| formula | case | method | remark | formation energy (charge 0) [eV] | formation energy (charge -1) [eV] |
|---|---|---|---|---|---|
| substitutional N at the O site in low-density amorphous InGaZnO4 (ρ = 4.75 g/cm³) | at an O site with original bond lengths of 1.83 and 1.85 Å (Ga–O) and 1.90 Å (Zn–O), EF at the CBM, relative to ½N2 and ½O2 | HSE06 (relaxed in HSE06) | a learned potential made the glass; not checked against measurements, and a related check on crystals missed; one site in one model | 4.69 | 4.32 |